Calculated properties

1. Al5 cluster adsorbed on the bare (100) surface of distorted cubic TaN, lowest form found, unreacted with the surface: r2SCAN+rVV10 (remark: this method missed its lab check; a larger cell may hold a lower, longer shape; the program warned about an electronic state; the slab's magnetism may be an artefact; a soft, vacancy-free slab, unlike the real crystal) energy to detach one atom as an isolated adatom 0.17 eV
2. an isolated pair of neutral N and Zn atoms, lowest electronic state found, classical scattering by the repulsive part of the potential, by centre-of-mass energy: scalar-relativistic CCSD(T) (remark: not checked against measurements; less sure, as one determinant describes the pair poorly) momentum-transfer cross section (at 100 eV) 2.15 Å², momentum-transfer cross section (at 300 eV) 1.19 Å², momentum-transfer cross section (at 1000 eV) 0.579 Å², momentum-transfer cross section (at 3000 eV) 0.250 Å²
3. Si(100)-(2×1), with one NH2 and one H on each dimer, and every NH2 on the same side of the row, band of the antisymmetric Si-N stretch of NH bonded to two Si (one mode per cell) at the reacting site after the step N-H* + SiMe3(NMe2) → N-SiMe3* + HNMe2, 1.2 nm² cell: r2SCAN+rVV10 (remark: the product may have lower forms) mean length of the stretching bonds 1.731 Å, Cartesian force constant between the bond's two atoms (along the bond) 19.3 eV/Å², share of the named motion in the band 78 %
4. interstitial hydrogen in amorphous gallium zinc oxide (Ga:Zn = 1:2), 156-atom sample no. 6: HSE06 + transition-state theory with r2SCAN prefactors (remark: a learned potential made the glass; the activation energy is too high, to judge by measurements; a lower path may be missing) log10 of the defect's diffusivity in cm²/s (charge +1, at 100 °C) -17.1, log10 of the defect's diffusivity in cm²/s (charge +1, at 200 °C) -13.6, log10 of the defect's diffusivity in cm²/s (charge +1, at 300 °C) -11.3, log10 of the defect's diffusivity in cm²/s (charge +1, at 400 °C) -9.7
5. amorphous In-Ga-Zn oxide (In:Ga:Zn = 2:2:1), metal atom (of those within 4 Å) whose 1s level changes most at interstitial H (charge +1): r2SCAN ΔSCF (remark: not checked against measurements; a learned potential made the glass; some sites include a lasting rearrangement of the glass) scatter (1σ) of the core-level Ga 2p binding-energy shift (over 11 sites where that is Ga) 0.30 eV, scatter (1σ) of the core-level In 3d binding-energy shift (over 11 sites where that is In) 0.30 eV, scatter (1σ) of the core-level Zn 2p binding-energy shift (over 10 sites where that is Zn) 0.30 eV
6. interstitial fluorine in amorphous indium gallium oxide (In:Ga = 1:5), at a site where it rests at charge -1 as a fluoride ion, with F bonded to Ga at 1.98 Å, In at 2.23 Å, Fermi level at the conduction band minimum, against ½F2: HISS (remark: a learned potential made the glass; not checked against measurements; one site in one model) formation energy (charge -1) -3.62 eV
7. amorphous SiO2 with one OH group to six Si (modelled as Si36O75H6), one CO2 molecule, at one cell's lowest site, centred 3.02 Å from the nearest atom of the undisturbed glass, closest contact O to O 2.83 Å: PBE0-D3(BJ) on r2SCAN+rVV10 geometries (remark: not checked against measurements; the glass is a bond-switching model) solution energy (from the free gas, negative if bound) -0.27 eV
8. amorphous In-Ga-Zn oxide (In:Ga:Zn = 3:1:2), In atom (neighbours O at 2.18, 2.19, 2.20, 2.26 and 2.38 Å; H at 1.79 Å; nearest metal Zn at 3.04 Å; 1.79 Å from the defect) at an O vacancy holding one H (charge +1; as H on metal; the missing O was bonded to 3 In; nearest metals In at 2.0 Å, In at 2.3 Å, In at 2.5 Å, Zn at 3.6 Å and In at 3.7 Å): r2SCAN ΔSCF (remark: not checked against measurements; a learned potential made the glass; without the cell's charged background, about 0.2 eV higher per unit of positive charge) core-level In 3d binding-energy shift (relative to its element's mean in the defect-free film) -0.15 eV
9. (Ca, Ta)-codoped w-GaN with Ca on 8.33% and Ta on 4.17% of cation sites, stress-free, one quasi-random Ga42Ca4Ta2N48 cell: DFT-LDA (remark: the same calculation in r2SCAN+rVV10 missed its lab check) optical permittivity perpendicular to c 5.93, optical permittivity along c 6.11
10. amorphous In-Ga-Zn oxide (In:Ga:Zn = 5:1:3), O atom (bonded to 3 In and 1 Zn; 3.37 Å from the defect) at interstitial H (charge -1; as a hydroxyl; nearest metals Zn at 2.7 Å, In at 2.8 Å, In at 2.8 Å, In at 2.8 Å and Zn at 2.9 Å): HSE06 on r2SCAN geometries (remark: such values missed their lab check; a learned potential made the glass; it may ionize in a larger cell; metals trap two of the electrons, and in HSE06 such forms are almost never as stable as charge +1; includes a lasting rearrangement of the glass) quadrupole coupling C_Q of ¹⁷O 2.93 MHz
11. a shorted capacitor of tetragonal (P42/nmc) Hf0.5Zr0.5O2 (100) between W(110) electrodes, 8 cation planes thick, ordered alloy, clamped to the polar phase's lattice, pseudocubic indices, fourfold axis in the plane along the polar phase's long axis, bcc W strained to fit the film, abrupt single-domain model, planes counted from an interface, mean of both sides: r2SCAN+rVV10 (remark: not checked against measurements) mean cation Bader charge in cation plane 1 2.35 e, mean cation Bader charge in cation plane 2 2.66 e, mean cation Bader charge in cation plane 3 2.67 e, mean cation Bader charge in cation plane 4 2.67 e
12. F adatom layer on the (0001) face of ruthenium, 1.02 nm² cell: rev-vdW-DF2 (remark: at best metastable in rev-vdW-DF2; a forced packing, past saturation) mean formation energy per adsorbate (21.6 per nm², against F2(g)) -1.91 eV
13. wet-etch reaction in which aqueous HF2⁻ breaks the Ge-Ge bond of germanium modeled as a GeH(GeH3)F-GeH3 cluster, 3 further explicit waters, etchant at 1 mol/L, associative path: ωB97M-V/SMD//B3LYP-D4 (remark: this method missed its lab check; ωB97M-V's barriers for Ge and SiGe are far above those from measured etch rates) gas-phase electronic part of the Gibbs energy barrier at 25 °C 62.1 kJ/mol, continuum solvation part of the Gibbs energy barrier at 25 °C 38.8 kJ/mol, zero-point part of the Gibbs energy barrier at 25 °C -9.5 kJ/mol, thermal enthalpy part of the Gibbs energy barrier at 25 °C 4.3 kJ/mol, entropic (-TΔS) part of the Gibbs energy barrier at 25 °C 41.8 kJ/mol
14. vacuum-separated ZrO2 (101) slab containing 12 cation planes and constructed from the non-centrosymmetric orthorhombic structure (space group Pca2_1), polar axis c, with 1 × (OH⁻ added on the positive face and H⁺ added on the negative face) per 37 Å² cell: r2SCAN+rVV10 (remark: not checked against measurements; sensitive to the arrangement of H; the k-mesh can miss a band edge) ionisation energy (polarization's positive face) 6.24 eV, ionisation energy (polarization's negative face) 6.03 eV, electron affinity (polarization's positive face) 2.24 eV, electron affinity (polarization's negative face) 2.03 eV, calculated band gap (counting any surface states) 4.00 eV
15. beta-Ga2O3 (C2/m, no. 12), complex of oxygen-site nitrogen and gallium-site lithium, in its lowest form at each charge: DFT (r2SCAN) (remark: not checked against measurements) relaxation volume (charge +3, Fermi level at the valence band top) 7.7 Å³, relaxation volume (charge +3, Fermi level at the conduction band bottom) 29.3 Å³, slope of the formation energy with tensile biaxial strain in the (001) plane (charge +3, Fermi level at the valence band top) -152 meV/%, slope of the formation energy with tensile strain under uniaxial stress along [100] (charge +3, Fermi level at the valence band top) -45 meV/%
16. Cu (111), bare, reaction [C2H3O2]* + Hf(NEtMe)4 → NEtMe* + [C2H3O2]Hf(NEtMe)3* (Hf(NEtMe)4 = tetrakis(ethylmethylamido)hafnium) at a full inhibitor layer of acetic acid (bound by AcOH → C2H3O2* + ½ H2; 6.7 per nm²), less one molecule per cell,, 1.48 nm² cell: r2SCAN+rVV10 (remark: an unconfirmed saddle) reacting Hf-O distance at the transition state 2.18 Å, reacting Hf-N distance at the transition state 2.31 Å, reacting N-Cu distance at the transition state 2.34 Å
17. MoO2I2 adsorbate on Mo(110): rev-vdW-DF2 zero-point energy change on adsorption 0 eV, net Bader charge on the adsorbate -2.30 e, work function change on adsorption (one adsorbate per 1.12 nm²) -0.61 eV, highest harmonic wavenumber of the adsorbate 466 cm-1
18. the gas-phase dissociative electron attachment e⁻ + RuHCl3 → RuHCl2⁻ + Cl: PBE0-D3(BJ)//ωB97X-D3(BJ) (remark: not checked against measurements; a ground state's spin is unsure) thermochemical threshold energy at 0 K -0.01 eV
19. β-Si3N4(0001) substrate with reactive-site densities of 6.0 NH2/nm² and 6.0 NH/nm², reaction N-H* + N-SiH2Cl* → (N)2SiH2* + HCl (later ligand exchange; following N-H* + SiH2Cl2 → N-SiH2Cl* + HCl; the grafted Si is bonded to one NH of the surface), 1.50 nm² cell: ωB97M-V//r2SCAN+rVV10 (remark: not checked against measurements) reaction energy (to the separated products, at the best site found) 1.08 eV
20. wurtzite GaN (P63mc), F on N's site next to a vacancy of Ga, net spin 1 μB at charge 0 and 0 μB at charge -1: hybrid DFT (HSE06) (remark: such energies were too low in their lab check) vertical emission energy if radiative (electron capture at charge 0) 1.03 eV, vertical photoionization energy (electron release from charge -1) 2.23 eV, vertical emission energy if radiative (hole capture at charge -1) 0.98 eV, vertical photoionization energy (hole release from charge 0) 2.18 eV
21. amorphous InGaZnO_x (In/Ga/Zn molar ratio 1/1/2), O atom (bonded to 2 Ga and 1 Zn; 3.08 Å from the defect) at interstitial H (charge +1; as a hydroxyl; nearest metals Zn at 2.2 Å, Zn at 2.5 Å, In at 2.6 Å, In at 2.8 Å and In at 2.8 Å): DFT (r2SCAN) (remark: not checked against measurements; a learned potential made the glass; without the cell's charged background, about 0.2 eV higher per unit of positive charge; with the core hole its sign may differ) initial-state O 1s binding-energy shift (relative to its element's mean in the defect-free film) 0.02 eV, initial-state O 1s binding-energy shift (relative to the same atom without the defect) 0.31 eV
22. solid Pd(C8H8NO)2 (C8H8NO has SMILES CC([O-])=Cc1ccccn1), molecular crystal, space group P21/c, 2 formula units per primitive cell: rev-vdW-DF2 (remark: this method missed its lab check on differences between like compounds; probably too high, as the crystal has no thermal expansion or disorder) sublimation entropy at 298 K and 1 bar 252 J/(mol K)
23. SiMe3(NMe2) adsorbed on chlorinated monoclinic HfO2(-111), with 2.3 terminal Cl and 6.9 bridging Cl per nm², coverage 0.76 per nm², intact: r2SCAN+rVV10 (remark: not checked against measurements) adsorption energy (negative if bound) -0.51 eV
24. Al on In's site with added H near the interface of amorphous HfO2 on amorphous In2O3, 3.0 Å into the amorphous In2O3 from interface 1: TASK (remark: one site in one model; the glass itself may hold the carrier; the same calculation in HSE06 missed its lab check) transition level above valence band of amorphous In2O3 (+3/+1) 0.50 eV
25. gas-phase CH2FCF2⁺ production via e⁻ + CHF2CF2CH2F → CH2FCF2⁺ + CHF2 + 2e⁻, parent molecule: 1,1,2,2,3-pentafluoropropane: ωB97M-V//ωB97X-D3(BJ) thermochemical threshold energy at 0 K 12.18 eV
26. additional H atom in a-Ta36Si14N50, in one cell, at the highest saddle of the easiest endless path, with nearby atoms N 1.24, N 1.44, Ta 2.02 Å away: DFT (r2SCAN) (remark: a learned potential made the glass) Bader charge of H 0.45 e, rough partial volume of H 0.6 Å³, largest displacement of a host atom (one of N) 0.37 Å
27. N_O defect in a-Ga-Zn-O (Ga/Zn = 5/1), at an O site originally bonded to Ga at 1.80 Å, Ga at 1.83 Å, Zn at 2.03 Å, Fermi level at the conduction band minimum, against ½N2 and ½O2: DFT (r2SCAN) (remark: a learned potential made the glass; not checked against measurements, and a related check on crystals missed; a single hole may be bound too weakly; one site in one model) formation energy (charge 0) 4.84 eV
28. Hf0.5Zr0.5O2 (polar orthorhombic Pca2₁) doped with Ca on 3.12% of the cation sublattice and charge-balanced by vacancies on 1.56% of O sites, (111) film at -3% biaxial strain, one quasi-random Zr16Hf15CaO63 cell, single domain, axis 1 the long one and 3 along the polarization as counted from fluorite: DFT (PBEsol) (remark: not checked against measurements) piezoelectric constant d33,f of a clamped film (along its normal) -5.61 pm/V
29. gaseous Ag(PH3), name: (phosphine)silver: ωB97X-D3(BJ) zero-point energy 0.688 eV, lowest harmonic wavenumber 110 cm-1, highest harmonic wavenumber 2489 cm-1
30. gas-phase dissociative ionization e⁻ + SiEt(OMe) → Si(OMe)⁺ + C2H5 + 2 e⁻: ωB97M-V//ωB97X-D3(BJ) (remark: not checked against measurements) thermochemical threshold energy at 0 K 9.03 eV
31. wurtzite AlN doped with 8.33% B on the cation sites, (0001) film at -3% biaxial strain, one quasi-random Al44B4N48 cell, single domain: DFT (PBEsol) (remark: not checked against measurements) piezoelectric constant e33 0.88 C/m², piezoelectric constant e31 -0.78 C/m², piezoelectric constant e15 -0.53 C/m², piezoelectric constant e31,f of a clamped film -1.01 C/m²
32. gas-phase reaction ScEt3 → ScHEt2 + C2H4: PBE0-D3(BJ) magnitude of the transition state's imaginary frequency 97 cm-1, C-H distance in the transition state (breaking bond) 2.183 Å, Sc-C distance in the transition state (breaking bond) 2.493 Å, Sc-H distance in the transition state (forming bond) 1.889 Å